Computed values

With PBEsol, we obtain for YInS₃ [R3c] a C44 of 19.05 GPa, a highest Γ-point phonon frequency of the simulation cell of 317.5 1/cm, a ν_VRH of 0.375, a longitudinal wave velocity of the polycrystalline aggregate of 4.877 km/s, a polycrystalline transverse sound velocity of 2.179 km/s and a θD from the mean sound velocity of 255.9 K.